Computed values

At the DFT-PBEsol level, the (100) surface plane of CaBa$_{2}$S$_{3}$ [Immm] (film 8.6 angstroms in thickness) shows an IP of 4.00 eV.

According to LAK, a sheet of Sn3PtS8 [R-3m] (1 layer) has an IP of 6.91 eV.

At the DFT-PBEsol level, the (11-20) surface of ZnHfN2 [P3m1] (6.5 Å film) shows an IP of 4.51 eV.

According to DFT-PBEsol, a two-dimensional structure of RhSbSe$_{4}$ has an IP of 5.52 eV.

At the r2SCAN+D3(BJ) level, a two-dimensional structure of ZnSn$_{3}$O$_{4}$ [Amm2] (1 layer thick) (remark: doubtful) shows an IP of 5.15 eV.

At the r2SCAN+SOC level, the (010) surface of ZrTiTe3 [P21/m] (7.6 Å film) shows an IP of 4.70 eV.

According to r2SCAN+D3(BJ)-ATM, the (100) surface plane of ordered In$_{0.8}$Ga$_{0.2}$P [I$\bar{4}$] (film 13.7 angstroms in thickness) has an IP of 4.72 eV.

According to DFT-r2SCAN, the (100) surface of triclinic CuWO4 [P-1] (4.6 Å film) (remark: not the ground state) has an IP of 6.00 eV.